First-principles data

compound & space group & theory & result \\
\hline
BaBrCaP & R3m & PBEsol & arithmetic mean of the Voigt and Reuss shear moduli 17.95 GPa; VRH-averaged elastic modulus E 45.64 GPa; single-crystal elastic constant C11 60.85 GPa; single-crystal elastic constant C12 21.42 GPa; single-crystal elastic constant C13 21.68 GPa \\
ordered PtGeTe0.5S0.5 & P21 & PET-MAD-S 1.6 (machine-learned potential) & arithmetic mean of the Voigt and Reuss shear moduli 68.93 GPa; VRH-averaged elastic modulus E 174.9 GPa; ω_max(Γ) of the simulation cell 298.9 cm^-1; energy of mixing ΔE_mix (reference states: PtGeTe and PtGeS, both in space group P213) 53.84 meV atom⁻¹; Poisson's ratio from the Hill-averaged bulk and shear moduli 0.269; isotropic aggregate VP 4.656 km/s \\
PS2SeTeTl & P1 & PET-OMAD-S (machine-learned potential) & arithmetic mean of the Voigt and Reuss shear moduli 13.40 GPa; VRH-averaged elastic modulus E 32.61 GPa; Poisson's ratio from the Hill-averaged bulk and shear moduli 0.217; isotropic aggregate VP 2.712 km/s; transverse acoustic velocity vT in polycrystalline form 1.630 km/s; θD from the mean sound velocity 177.2 K \\
Al2MoTi3 & P-3m1 & EAM (force field) & arithmetic mean of the Voigt and Reuss shear moduli 30.74 GPa; VRH-averaged elastic modulus E 83.92 GPa; single-crystal elastic constant C11 165.7 GPa; single-crystal elastic constant C12 79.55 GPa; single-crystal elastic constant C13 64.60 GPa; single-crystal elastic constant C33 184.4 GPa \\
Al2As3B4Sb3 & P3m1 & PET-MAD-S 1.6 (machine-learned potential) & arithmetic mean of the Voigt and Reuss shear moduli 63.32 GPa; VRH-averaged elastic modulus E 153.8 GPa; single-crystal elastic constant C11 181.2 GPa; single-crystal elastic constant C12 43.97 GPa; single-crystal elastic constant C13 36.36 GPa; single-crystal elastic constant C33 212.2 GPa \\
ordered Hg0.2Zn0.8Te & I-4m2 & SevenNet-0 (machine-learned potential) & arithmetic mean of the Voigt and Reuss shear moduli 13.91 GPa; VRH-averaged elastic modulus E 37.50 GPa; single-crystal elastic constant C11 63.20 GPa; single-crystal elastic constant C12 24.59 GPa; single-crystal elastic constant C13 35.43 GPa; single-crystal elastic constant C33 53.31 GPa \\
Au3CaSc2 & P4/mmm & SevenNet-l3i5 (machine-learned potential) & arithmetic mean of the Voigt and Reuss shear moduli 24.19 GPa; VRH-averaged elastic modulus E 66.08 GPa; single-crystal elastic constant C11 108.8 GPa; single-crystal elastic constant C12 69.06 GPa; single-crystal elastic constant C13 65.88 GPa; single-crystal elastic constant C33 120.7 GPa \\
Ga2B3P5 & Imm2 & PET-OMAD-S (machine-learned potential) & arithmetic mean of the Voigt and Reuss shear moduli 84.87 GPa; VRH-averaged elastic modulus E 206.3 GPa; Poisson's ratio from the Hill-averaged bulk and shear moduli 0.215; Vickers hardness predicted by an empirical model 12.82 GPa; isotropic aggregate VP 7.893 km/s; transverse acoustic velocity vT in polycrystalline form 4.754 km/s \\
ordered Sc0.4Ga0.4In0.2N & Immm & PBE0 & arithmetic mean of the Voigt and Reuss shear moduli 132.7 GPa; VRH-averaged elastic modulus E 330.6 GPa; ω_max(Γ) of the simulation cell 695.2 cm^-1; Poisson's ratio from the Hill-averaged bulk and shear moduli 0.246; isotropic aggregate VP 7.878 km/s; transverse acoustic velocity vT in polycrystalline form 4.573 km/s \\
Sc3VO4Br4 & Fmm2 & rVV10 & arithmetic mean of the Voigt and Reuss shear moduli 24.57 GPa; VRH-averaged elastic modulus E 61.47 GPa; ω_max(Γ) of the simulation cell 631.1 cm^-1; maximum local spin moment 1.592 Bohr magnetons; energy of mixing ΔE_mix (reference states: ScOBr and VOBr, both in space group Pmmn) 12.46 meV atom⁻¹; Poisson's ratio from the Hill-averaged bulk and shear moduli 0.251 \\
HfMgPtZn & F-43m & MACE-MPA-0 (machine-learned potential) & arithmetic mean of the Voigt and Reuss shear moduli 53.25 GPa; VRH-averaged elastic modulus E 139.7 GPa; single-crystal elastic constant C11 166.9 GPa; single-crystal elastic constant C12 102.1 GPa; single-crystal elastic constant C44 74.28 GPa; Poisson's ratio from the Hill-averaged bulk and shear moduli 0.312 \\
PdTiZn2 & F-43m & PET-MAD-S 1.6 (machine-learned potential) & arithmetic mean of the Voigt and Reuss shear moduli 39.19 GPa; VRH-averaged elastic modulus E 107.0 GPa; single-crystal elastic constant C11 152.1 GPa; single-crystal elastic constant C12 122.9 GPa; single-crystal elastic constant C44 73.99 GPa; Poisson's ratio from the Hill-averaged bulk and shear moduli 0.365 \\
LiNb2O8Ta & Cm & SevenNet-0 (machine-learned potential) & arithmetic mean of the Voigt and Reuss shear moduli 39.05 GPa; VRH-averaged elastic modulus E 103.8 GPa; ω_max(Γ) of the simulation cell 913.4 cm^-1; energy of mixing ΔE_mix (reference states: LiNb3O8 and LiTa3O8, both in space group Cm) 8.224 meV atom⁻¹; Poisson's ratio from the Hill-averaged bulk and shear moduli 0.329; isotropic aggregate VP 5.535 km/s \\
CoIr8Ru & P4/m & MACE-MPA-0 (machine-learned potential) & arithmetic mean of the Voigt and Reuss shear moduli 219.1 GPa; VRH-averaged elastic modulus E 554.4 GPa; ω_max(Γ) of the simulation cell 192.0 cm^-1; energy of mixing ΔE_mix (reference states: Ir4Co and Ir4Ru, both in space group I4/m) 8.464 meV atom⁻¹; Poisson's ratio from the Hill-averaged bulk and shear moduli 0.265; isotropic aggregate VP 5.853 km/s \\
Rb4CsH5 & R-3m & optB88-vdW & arithmetic mean of the Voigt and Reuss shear moduli 8.32 GPa; VRH-averaged elastic modulus E 21.37 GPa; single-crystal elastic constant C11 27.19 GPa; single-crystal elastic constant C12 10.77 GPa; single-crystal elastic constant C13 11.86 GPa \\
K3Cu3As2 & R-3m & PBEsol & arithmetic mean of the Voigt and Reuss shear moduli 13.35 GPa; VRH-averaged elastic modulus E 34.55 GPa; single-crystal elastic constant C11 47.36 GPa; single-crystal elastic constant C12 13.91 GPa; single-crystal elastic constant C13 19.35 GPa \\